Simulation summary

wurtzite GaN (space group P63mc), Cd on Ga's site next to a vacancy of Ga, net spin 1 μB at charge +1 and 0 μB at charge 0 | r²SCAN + one-dimensional multiphonon theory with HSE06 coupling (remark: the same atoms are lower as another defect; from an extrapolated curve; such values missed their lab check badly, and real capture can be far faster) | direct multiphonon hole capture cross-section at 300 K, charge state 0: 4.9e-15 cm²